{"compound": "PbSnTa2S4", "space_group": "Cm", "system": "no spin", "method": "r²SCAN+rVV10", "density [g/cm³]": 7.92, "cohesive energy E_c [eV per atom]": 5.37, "D(E_F) [per eV per atom]": 0.447}